Calculated properties

Compound & Symmetry & Functional & Theoretical direct gap Eg^dir [eV] \\
\hline
Cd1 S2 Zn1 & I4̄2d & hybrid DFT (HSE06) & 2.64 \\